{"compound": "CsLi2(OH)3", "space_group": "P21/m", "method": "r2SCAN", "one-dimensional rms displacement of Cs atoms at 0 K [Å]": 0.047, "one-dimensional rms displacement of Li atoms at 0 K [Å]": 0.084, "one-dimensional rms displacement of O atoms at 0 K [Å]": 0.073, "one-dimensional rms displacement of H atoms at 0 K [Å]": 0.147}
{"compound": "Al2Sn2S5", "space_group": "Pna21", "method": "r2SCAN", "remark": "signs depend on the cell's orientation", "linear EO (Pockels) coefficient r33 [pm/V]": -11.9, "linear EO (Pockels) coefficient r23 [pm/V]": -4.17, "linear EO (Pockels) coefficient r42 [pm/V]": -1.13, "linear EO (Pockels) coefficient r51 [pm/V]": -0.75, "linear EO (Pockels) coefficient r13 [pm/V]": 0.52}
{"compound": "ZrPtCu4", "space_group": "F-43m", "method": "r2SCAN", "electron–phonon coupling constant λ": 0.13, "partial λ of the lowest three phonon branches relative to λ_tot [%]": 23, "SC transition temperature (Tc) [K]": 0.00, "anisotropic Tc [K]": 0.00, "renormalized Sommerfeld coefficient γ0(1 + λep) [mJ/(K² mol of formula units)]": 3.3, "sum of the spin-up and spin-down DOS at the Fermi energy [per eV per atom]": 0.21}
{"compound": "beta-TaON", "system": "N 1s XPS peak, reference: TiN, in space group 225", "method": "r2SCAN", "binding energy below the valence band edge [eV]": 394.70, "core-level shift [eV]": -2.47, "core-level shift in the initial-state approximation [eV]": -3.08, "final-state contribution to the core-level shift [eV]": 0.61}
{"compound": "brownmillerite Sr2In2O5", "space_group": "Ima2", "system": "conduction-band electrons", "method": "r2SCAN+SOC", "thermoelectric power (TEP) at 300 K with doping of 1e+18 per cubic centimetre [μV K⁻¹]": -350, "thermoelectric power (TEP) at 300 K with doping of 1e+19 per cubic centimetre [μV K⁻¹]": -166, "thermoelectric power (TEP) at 300 K with doping of 1e+20 per cubic centimetre [μV K⁻¹]": -47}
{"compound": "ZrCoP", "space_group": "Pnma", "system": "valence-band holes", "method": "r2SCAN+SOC", "remark": "The undoped crystal's own electrons and holes change the coefficient by 10 μV/K or more up to 10²¹ per cm³ at 300 K, up to 10²¹ at 600 K and up to 10²¹ at 900 K, and the second set's often at heavier doping and lower temperature too. Those values, of which some even have their sign reversed, hang on the overlap, and on giving electrons and holes the same relaxation time. r2SCAN can close a real gap. HSE06 gives these bands no gap", "maximum PF/τ at 300 K [×10¹⁰ W/(m K² s)]": 6.1, "maximum PF/τ at 600 K [×10¹⁰ W/(m K² s)]": 2.8, "maximum PF/τ at 900 K [×10¹⁰ W/(m K² s)]": 0.58}
{"compound": "Rb3Au3Sb2", "space_group": "R-3m", "system": "conduction-band electrons", "method": "r2SCAN+SOC", "thermoelectric power (TEP) at 900 K with doping of 1e+18 per cubic centimetre [μV K⁻¹]": -576, "thermoelectric power (TEP) at 900 K with doping of 1e+19 per cubic centimetre [μV K⁻¹]": -385, "thermoelectric power (TEP) at 900 K with doping of 1e+20 per cubic centimetre [μV K⁻¹]": -219, "thermoelectric power (TEP) at 900 K with doping of 1e+21 per cubic centimetre [μV K⁻¹]": -100}
{"compound": "Ti3GaC2", "space_group": "P63/mmc", "method": "r2SCAN", "a-axis CTE at 300 K [ppm/K]": 6.7, "αb (300 K) [ppm/K]": 6.7, "αc(300 K) [ppm/K]": 7.6}
{"compound": "ErCo2B2", "space_group": "I4/mmm", "method": "r2SCAN", "a-axis resistivity at 300 K [μΩ-cm]": 15, "c-axis resistivity at 300 K [μΩ-cm]": 9.6}
{"compound": "Na2Mg(SeO4)2·2H2O", "space_group": "P-1", "system": "valence-band holes", "method": "HSE06+SOC", "remark": "The holes are so heavy that they may hop rather than move in bands, which the calculation assumes", "thermoelectric power (TEP) at 300 K with doping of 1e+18 per cubic centimetre [μV K⁻¹]": 732, "thermoelectric power (TEP) at 300 K with doping of 1e+19 per cubic centimetre [μV K⁻¹]": 534, "thermoelectric power (TEP) at 300 K with doping of 1e+20 per cubic centimetre [μV K⁻¹]": 339, "thermoelectric power (TEP) at 300 K with doping of 1e+21 per cubic centimetre [μV K⁻¹]": 160}
{"compound": "LaMgB3O7", "space_group": "Cmme", "system": "at 600 K", "method": "r2SCAN", "lattice thermal conductivity κL in the a direction [W/m-K]": 5.9, "b-axis lattice thermal conductivity [W/m-K]": 6.4, "lattice thermal conductivity along the c axis [W/m-K]": 4.2}
{"compound": "Na5AuO4", "space_group": "C2/m", "system": "at 600 K", "method": "r2SCAN", "cubic anharmonicity of the forces at classical thermal amplitudes as a percentage of the harmonic term": 30, "four-phonon share of heat-carrying phonon scattering in per cent": 15, "100 × κC/(κP + κC)": 12}